First-principles data

With LAK on r²SCAN geometries, we obtain for an O atom (bonded to 1 Ga and 3 Zn; 3.42 Å from the defect) at an O vacancy holding one H (charge +1; as H on metal; the missing O was bonded to 1 Ga and 2 Zn; nearest metals Ga at 1.7 Å, Zn at 1.9 Å, Zn at 3.3 Å, Zn at 3.3 Å and Ga at 3.3 Å) in a-GaZnO (Ga:Zn = 1:2) (remark: such values missed their lab check; a learned potential made the glass) a C_Q(¹⁷O) of 3.50 MHz.
Calculations on a Cu_Ga center in gallium(III) phosphide (GaP) (charge -1, spin 1/2, about C1 symmetry, nucleus: P with 1 Cu at 2.29 Å and 3 Ga at 2.33 to 2.36 Å, 2.29 Å from the atom with the most spin) with PBEsol on HSE06 geometries yield a Voronoi spin population of the atom of 0.086 electrons.
Calculations on an O atom (bonded to 1 In, 1 Ga and 1 Zn; 2.97 Å from the defect) at an O vacancy holding two H (charge 0; as two H on metals; the missing O was bonded to 1 In, 1 Ga and 1 Zn; nearest metals Ga at 1.7 Å, Zn at 2.0 Å, In at 2.6 Å, Zn at 3.0 Å and In at 3.6 Å) in InGaZnO4 (amorphous, low density, 5.24 g/cm³) with r2SCAN (remark: such values missed their lab check; a learned potential made the glass; includes a lasting rearrangement of the glass) yield a C_Q(¹⁷O) of 4.69 MHz and a η_Q of 0.49.
With ωB97M-V/SMD//B3LYP-D4, we obtain for the cleavage of the Si–O bond by H3PO4 in water for the Si(OH)3-OSi(OH)2F cluster model of SiO2 (3 additional explicit H₂O, etchant at 1 mol L⁻¹, associative reaction path) (remark: this method missed its lab check; the change with temperature is unreliable) a largest free energy barrier at 80 °C measured from the reactants or any preceding minimum of 85.4 kJ mol⁻¹, a log10 of the Eyring rate constant per bond (s⁻¹) at 80 °C and 1 M etchant of 0.2, a largest free energy barrier at 160 °C measured from the reactants or any preceding minimum of 105.1 kJ mol⁻¹ and a log10 of the Eyring rate constant per bond (s⁻¹) at 160 °C and 1 M etchant of 0.3.
With PBE0-D3(BJ)//ωB97X-D3(BJ), we obtain for the gas-phase dissociation La(NH2)(NEtMe)2 → La(NEtMe)2 + NH2 (remark: not checked against measurements) a bond cleavage energy at 0 K of 3.89 eV.
With r²SCAN+rVV10 + harmonic transition-state theory on rescaled r²SCAN geometries and vibrations, we obtain for interstitial Cl (Cl_i) diffusion in titanium disilicide (TiSi2) (Cmcm) (migrating chlorine ejects and replaces a lattice silicon atom, in the [010] direction, where transport is slowest) (remark: not checked against measurements; one hop wasn't confirmed by a DFT saddle, so a barrier may be higher; most of the impurity would be trapped at vacancies, so a measured diffusivity would be lower; reaching this path from the most stable site may cost more) a log10 of the diffusion coefficient in m²/s at 100 °C of -25.4, a log10 of the diffusion coefficient in m²/s at 400 °C of -16.5, a log10 of the diffusion coefficient in m²/s at 800 °C of -12.5, an Arrhenius activation energy E_a of diffusion at 400 °C of 1.46 eV and a log₁₀[D₀/(m² s⁻¹)] at 400 °C of -5.6.
Calculations on Zn hopping along the Cu/TiN coincidence interface (Cu(111) ∥ TiN(111), N-terminated) (4:3 supercell match, relative rotation 30°, with the strain (-2.4% and -2.4%) applied to TiN) with RPBE (remark: the same calculation in r2SCAN missed its lab check; an idealized interface) yield a ΔE_seg (reference: most stable solute site in bulk Cu, negative = segregation favored) of -0.02 eV.
With r²SCAN on r²SCAN+rVV10 geometries, we obtain for one NH3 molecule in GeS2 glass (remark: not checked against measurements; a learned potential made the glass; in some cells one of the path's saddles is unconfirmed, so the barrier may be too low, or a lower path may be missing, or the barrier is only a lower bound for its path, or the top is approximate, as no saddle converged) a median activation energy of permeability for 5 model cells (peak of the lowest-barrier path across the glass, gas-phase reference) of 0.20 eV and a median diffusion barrier over 5 cells (highest point on the lowest-barrier path through the glass, relative to the lowest-energy site) of 1.10 eV.